| crystal | case | functional | remark | activation barrier with respect to the separately adsorbed reactants [eV] |
|---|---|---|---|---|
| conversion of adsorbed MoHO2I and adsorbed hydrogen into adsorbed MoO2I and adsorbed H2 on Mo(110) | - | optB88-vdW//rev-vdW-DF2 | the same calculation in rev-vdW-DF2 missed its lab check; only an estimate, as no saddle converged | 1.31 |
| reaction NiCp(NO)* + H* → Ni(NO)* + CpH* on Ni/Si-terminated NiSi(111) | - | RPBE//rev-vdW-DF2 | the path may rise further; a lower path, on which other bonds change too, may exist; only an estimate, as no saddle converged; further bonds break past the saddle | 1.82 |
| the reaction TiCp2* + H* → Ti(Cp)* + CpH* on Al-terminated Al3Ti(110) | - | optB88-vdW//rev-vdW-DF2 | the same calculation in rev-vdW-DF2 missed its lab check; a bond is so stretched that an adsorbate may be little more than its pieces; a lower path, on which other bonds change too, may exist; the barrier may be far too high, as the path may not begin at the reactant's lowest pose; the path may not begin at the reactant's pose; DFT didn't follow the whole path | 0.75 |
| the reaction Al(CH3)3F* + RhF5* → Al(CH3)2F* + Rh(CH3)F5* on Al/Rh-terminated RhAl(110) | - | r²SCAN+rVV10//rev-vdW-DF2 | the same calculation in rev-vdW-DF2 missed its lab check; only an estimate, as no saddle converged; further bonds break past the saddle | 1.55 |
| reaction N2H4* + Cl* → NH2NH* + HCl* on Ru(0001) precovered with 6.9 Cl per nm² | in-plane cell area 1.02 nm² | r²SCAN+rVV10//rev-vdW-DF2 | the same calculation in rev-vdW-DF2 missed its lab check on clean surfaces' barriers; the barrier may be too high, as the path starts above the reactants' lowest state | 1.72 |
| adsorbed SiH4 + adsorbed F → adsorbed SiH3 + adsorbed HF on Si-terminated tetragonal MoSi2(112) | - | rev-vdW-DF2 | this method missed its lab check | 1.93 |
| the reaction Ir(acac)3* + O* → Ir(CH3C(O)CC(CH3)O)(acac)2* + OH* on Ir(211) | acac: acetylacetonate | r²SCAN+rVV10//rev-vdW-DF2 | the same calculation in rev-vdW-DF2 missed its lab check | 1.34 |
| the reaction H2O* + Cl* → HCl* + OH* on Ni(111) | - | optB88-vdW//rev-vdW-DF2 | the same calculation in rev-vdW-DF2 missed its lab check | 1.25 |
| reaction Rh(acac)(CO)2* + O* → Rh(CH3C(O)CHC(CH2)O)(CO)2* + OH* on Rh(111) | acac: acetylacetonate | rev-vdW-DF2 | this method missed its lab check; the barrier may be too low, as DFT didn't follow the whole path | 0.93 |
| the reaction MoO2Br2* + H* → MoO2Br* + HBr* on Si-terminated Mo3Si(110) | - | RPBE//rev-vdW-DF2 | only an estimate, as no saddle converged | 1.19 |
| reaction Ir(Me-amd)(CO)2* + H* → Ir(CO)2* + HMe-amd* on Al/Ir-terminated IrAl(110) | HMe-amd: N,N'-dimethylacetamidine, Me-amd: N,N'-dimethylacetamidinate | optB88-vdW//rev-vdW-DF2 | the same calculation in rev-vdW-DF2 missed its lab check; the saddle is only one stage's, and another may be higher; DFT didn't follow the whole path | 1.08 |
| reaction Sc(CH3CH(CH2)CH3)Cp2* + H* → ScCp2* + CH3CH(CH3)CH3* on Al/Sc-terminated Al3Sc(111) | - | rev-vdW-DF2 | this method missed its lab check; a pose with a barely broken bond is lower | 0.98 |
| conversion of adsorbed CH3CH and adsorbed oxygen into adsorbed CH2CH and adsorbed OH on W(110) | - | r²SCAN+rVV10//rev-vdW-DF2 | the same calculation in rev-vdW-DF2 missed its lab check | 1.48 |
| the reaction 2 NH* → NH2* + N* on Hf/N-terminated HfN(100) | - | RPBE//rev-vdW-DF2 | the program warned about an electronic state; a lower minimum lies just before the saddle | 1.11 |
| the reaction NH3* + O* → NH2* + OH* on Al/Co-terminated CoAl(110) | - | r²SCAN+rVV10//rev-vdW-DF2 | the same calculation in rev-vdW-DF2 missed its lab check; a lower minimum lies just before the saddle; the slab's lower magnetic state isn't used | 0.92 |
| reaction 2 NH* → NH2* + N* on N/Ti-terminated TiN(100) | - | r²SCAN+rVV10//rev-vdW-DF2 | the same calculation in rev-vdW-DF2 missed its lab check | 1.25 |
| reaction Al(CH3CH(CH2)CH3)* + H* → Al* + CH3CH(CH3)CH3* on Al-terminated RuAl(100) | - | r²SCAN+rVV10//rev-vdW-DF2 | the same calculation in rev-vdW-DF2 missed its lab check; a lower minimum lies just before the saddle | 1.31 |
| reaction Al(CH3CH(CH2)CH3)3Cl* + TiCl3* → Al(CH3CH(CH2)CH3)2Cl* + Ti(CH3CH(CH2)CH3)Cl3* on Al-terminated γ-TiAl(110) | - | optB88-vdW//rev-vdW-DF2 | the same calculation in rev-vdW-DF2 missed its lab check | 0.60 |
| the reaction CH2CN* + O* → CHCN* + OH* on Cu(111) | - | r²SCAN+rVV10//rev-vdW-DF2 | the same calculation in rev-vdW-DF2 missed its lab check | 0.76 |
| Langmuir–Hinshelwood step NbBr* + H* → Nb* + HBr* on Si-terminated NbSi2(10-12) | - | r²SCAN+rVV10//rev-vdW-DF2 | the same calculation in rev-vdW-DF2 missed its lab check; only an estimate, as no saddle converged | 2.69 |
| the reaction NiH(tmeda)Cl* + H* → Ni(tmeda)Cl* + H2* on Al/Ni-terminated NiAl(110) | tmeda: tetramethylethylenediamine | r²SCAN+rVV10//rev-vdW-DF2 | the same calculation in rev-vdW-DF2 missed its lab check; only an estimate, as no saddle converged; further bonds break past the saddle | 1.16 |
| reaction Ru(EtCp)2* + H* → Ru(EtCp)* + EtCpH* on Ru/Si-terminated CsCl-type RuSi(110) | EtCpH: 1-ethylcyclopentadiene | r²SCAN+rVV10//rev-vdW-DF2 | the same calculation in rev-vdW-DF2 missed its lab check; the path may rise further; only an estimate, as no saddle converged | 0.58 |
| reaction Si2H6* + I* → SiH3SiH2* + HI* on Si-terminated ZrSi2(021) (axes c < a < b) | - | RPBE//rev-vdW-DF2 | a pose with a barely broken bond is lower; the path may rise further; only an estimate, as no saddle converged | 0.91 |
| surface reaction HI* + O* → OH* + I* on the Si-terminated tetragonal WSi2(112) surface | - | r²SCAN+rVV10//rev-vdW-DF2 | the same calculation in rev-vdW-DF2 missed its lab check; the surface itself rearranges | 0.01 |